Computed values

Calculations on Zn transport along the (101̄1)/[12̄10] symmetric tilt grain boundary in hexagonal close-packed Ru with DFT-r2SCAN (remark: this method missed its lab check) yield an E_seg relative to the most stable bulk Ru site (negative = bound) of -0.54 eV.